Computed values

At the r²SCAN+SOC level, NbKTeO<sub>6</sub> [Ima2] shows a valence-band spin splitting of 0.00 meV, a spin splitting of the conduction band of 0.00 meV and a conduction-band spin-splitting coefficient α of 0.06 eV Å. At the r²SCAN+SOC level, cesium potassium indium chloride (Cs<sub>3</sub>K<sub>2</sub>InCl<sub>6</sub>) [C2/m] shows a valence-band spin splitting of 0.00 meV, a k-linear spin-splitting coefficient of the valence band of 0.00 eV Å, a spin splitting of the conduction band of 0.00 meV and a conduction-band spin-splitting coefficient α of 0.00 eV Å. At the r²SCAN+SOC level, BeAsH [Pmc21] shows a valence-band spin splitting of 0.00 meV, a k-linear spin-splitting coefficient of the valence band of 0.11 eV Å and a spin splitting of the conduction band of 0.00 meV. According to r²SCAN+SOC, magnesium nitride [P6<sub>3</sub>/mmc] has a valence-band spin splitting of 0.00 meV, a k-linear spin-splitting coefficient of the valence band of 0.00 eV Å, a spin splitting of the conduction band of 0.00 meV and a conduction-band spin-splitting coefficient α of 0.00 eV Å. According to r²SCAN+SOC, C<sub>7</sub>H<sub>16</sub>N<sub>8</sub>O<sub>4</sub>S<sub>2</sub> [C2] has a valence-band spin splitting of 0.00 meV and a spin splitting of the conduction band of 0.00 meV. According to r²SCAN+SOC, lithium aluminum niobium oxide (Li<sub>4</sub>AlNbO<sub>6</sub>) [C2] has a valence-band spin splitting of 7 meV and a spin splitting of the conduction band of 0.00 meV. At the r²SCAN+SOC level, chalcopyrite NaPN<sub>2</sub> shows a valence-band spin splitting of 2 meV and a spin splitting of the conduction band of 0.00 meV. At the r²SCAN+SOC level, Cs<sub>2</sub>Zn(SO<sub>4</sub>)<sub>2</sub>·6H<sub>2</sub>O Tutton's salt shows a valence-band spin splitting of 0.00 meV, a k-linear spin-splitting coefficient of the valence band of 0.00 eV Å, a spin splitting of the conduction band of 0.00 meV and a conduction-band spin-splitting coefficient α of 0.00 eV Å. According to r²SCAN+SOC, Rb2Cd3(SO4)3(OH)2·2H2O [Cmc21] has a valence-band spin splitting of 1 meV and a spin splitting of the conduction band of 0.00 meV. At the r²SCAN+SOC level, Ag<sub>2</sub>CaGeF<sub>8</sub> [P2/m] shows a valence-band spin splitting of 0.00 meV, a k-linear spin-splitting coefficient of the valence band of 0.00 eV Å, a spin splitting of the conduction band of 0.00 meV and a conduction-band spin-splitting coefficient α of 0.00 eV Å. At the r²SCAN+SOC level, C<sub>15</sub>H<sub>10</sub>BF<sub>2</sub>NO [P-1] shows a valence-band spin splitting of 0.00 meV, a k-linear spin-splitting coefficient of the valence band of 0.00 eV Å, a spin splitting of the conduction band of 0.00 meV and a conduction-band spin-splitting coefficient α of 0.00 eV Å. According to r²SCAN+SOC, Rb2MgGeBr6 [Fm-3m] has a valence-band spin splitting of 0.00 meV, a k-linear spin-splitting coefficient of the valence band of 0.00 eV Å, a spin splitting of the conduction band of 0.00 meV and a conduction-band spin-splitting coefficient α of 0.00 eV Å. According to r²SCAN+SOC, SiPBr [Pmn2<sub>1</sub>] has a valence-band spin splitting of 7 meV, a k-linear spin-splitting coefficient of the valence band of 0.28 eV Å and a spin splitting of the conduction band of 0.00 meV. According to r²SCAN+SOC, K2BaCaSb2 [Pmc21] has a valence-band spin splitting of 84 meV, a k-linear spin-splitting coefficient of the valence band of 0.95 eV Å, a spin splitting of the conduction band of 0.00 meV and a conduction-band spin-splitting coefficient α of 0.07 eV Å. At the r²SCAN+SOC level, Cs2ThBr6 [P-3m1] shows a valence-band spin splitting of 0.00 meV, a k-linear spin-splitting coefficient of the valence band of 0.00 eV Å, a spin splitting of the conduction band of 0.00 meV and a conduction-band spin-splitting coefficient α of 0.00 eV Å. According to r²SCAN+SOC, C<sub>3</sub>H<sub>8</sub>ClNO<sub>2</sub> [P2<sub>1</sub>/c] has a valence-band spin splitting of 0.00 meV, a k-linear spin-splitting coefficient of the valence band of 0.00 eV Å, a spin splitting of the conduction band of 0.00 meV and a conduction-band spin-splitting coefficient α of 0.00 eV Å. According to r²SCAN+SOC, RbAuBr2Cl2 [C2/c] has a valence-band spin splitting of 0.00 meV, a k-linear spin-splitting coefficient of the valence band of 0.00 eV Å, a spin splitting of the conduction band of 0.00 meV and a conduction-band spin-splitting coefficient α of 0.00 eV Å. According to r²SCAN+SOC, orthorhombic perovskite lead zirconate [Pbam] has a valence-band spin splitting of 0.00 meV, a k-linear spin-splitting coefficient of the valence band of 0.00 eV Å, a spin splitting of the conduction band of 0.00 meV and a conduction-band spin-splitting coefficient α of 0.00 eV Å. At the r²SCAN+SOC level, Rb2LiNbSe4 [Fddd] shows a valence-band spin splitting of 0.00 meV, a k-linear spin-splitting coefficient of the valence band of 0.00 eV Å, a spin splitting of the conduction band of 0.00 meV and a conduction-band spin-splitting coefficient α of 0.00 eV Å. At the r²SCAN+SOC level, lanthanum bismuth vanadium oxide (LaBi<sub>3</sub>V<sub>4</sub>O<sub>16</sub>) [C222] shows a valence-band spin splitting of 3 meV and a spin splitting of the conduction band of 38 meV. At the r²SCAN+SOC level, tantalum cobalt iridium germanide (Ta<sub>2</sub>CoIrGe<sub>2</sub>) [Pm] shows a valence-band spin splitting of 3 meV, a spin splitting of the conduction band of 12 meV and a conduction-band spin-splitting coefficient α of 0.22 eV Å. According to r²SCAN+SOC, cesium copper bromide (Cs<sub>2</sub>CuBr<sub>3</sub>) [C2/c] has a valence-band spin splitting of 0.00 meV, a k-linear spin-splitting coefficient of the valence band of 0.00 eV Å, a spin splitting of the conduction band of 0.00 meV and a conduction-band spin-splitting coefficient α of 0.00 eV Å. According to r²SCAN+SOC, BiRuSe [P21/c] has a valence-band spin splitting of 0.00 meV, a k-linear spin-splitting coefficient of the valence band of 0.00 eV Å, a spin splitting of the conduction band of 0.00 meV and a conduction-band spin-splitting coefficient α of 0.00 eV Å. At the r²SCAN+SOC level, calcium zinc oxide (CaZnO<sub>2</sub>) [P3<sub>1</sub>21] shows a valence-band spin splitting of 15 meV, a k-linear spin-splitting coefficient of the valence band of 0.09 eV Å and a spin splitting of the conduction band of 0.00 meV. According to r²SCAN+SOC, C4H3N5 [P21/c] has a valence-band spin splitting of 0.00 meV, a k-linear spin-splitting coefficient of the valence band of 0.00 eV Å, a spin splitting of the conduction band of 0.00 meV and a conduction-band spin-splitting coefficient α of 0.00 eV Å. According to r²SCAN+SOC, copper indium hafnium selenide (CuInHfSe<sub>3</sub>) [P2<sub>1</sub>/m] has a valence-band spin splitting of 0.00 meV, a k-linear spin-splitting coefficient of the valence band of 0.00 eV Å, a spin splitting of the conduction band of 0.00 meV and a conduction-band spin-splitting coefficient α of 0.00 eV Å. At the r²SCAN+SOC level, sodium magnesium hydride (Na<sub>4</sub>MgH<sub>6</sub>) [Cc] shows a valence-band spin splitting of 0.00 meV and a spin splitting of the conduction band of 0.00 meV. At the r²SCAN+SOC level, ordered Mg<sub>0.75</sub>Zn<sub>0.25</sub>O [Cm] shows a valence-band spin splitting of 0.00 meV and a spin splitting of the conduction band of 0.00 meV. According to r²SCAN+SOC, thallium gallium fluoride (Tl<sub>5</sub>GaF<sub>8</sub>) [F-43m] has a valence-band spin splitting of 12 meV, a spin splitting of the conduction band of 7 meV and a conduction-band spin-splitting coefficient α of 0.18 eV Å. At the r²SCAN+SOC level, KBS2O8 [P4/ncc] shows a valence-band spin splitting of 0.00 meV, a k-linear spin-splitting coefficient of the valence band of 0.00 eV Å, a spin splitting of the conduction band of 0.00 meV and a conduction-band spin-splitting coefficient α of 0.00 eV Å. At the r²SCAN+SOC level, K2Ti(O2)F4·H2O [P21/c] shows a valence-band spin splitting of 0.00 meV, a k-linear spin-splitting coefficient of the valence band of 0.00 eV Å, a spin splitting of the conduction band of 0.00 meV and a conduction-band spin-splitting coefficient α of 0.00 eV Å. At the r²SCAN+SOC level, strontium scandium sulfide (SrSc<sub>2</sub>S<sub>4</sub>) [Pnma] shows a valence-band spin splitting of 0.00 meV, a k-linear spin-splitting coefficient of the valence band of 0.00 eV Å, a spin splitting of the conduction band of 0.00 meV and a conduction-band spin-splitting coefficient α of 0.00 eV Å.